Computed values

MgB4 [Pnma] | r²SCAN+rVV10 | E_f: -0.17 eV per atom; vs experimental value: formation enthalpy -25.1 kcal/mol (298 K, high-temperature equilibrium)
RbBa2P5O15 [Pc, No. 7] | r2SCAN | lattice parameter along the a axis: 8.716 Å | lattice parameter b: 7.334 Å | c lattice constant: 13.935 Å | ∠(a, c): 128.48 deg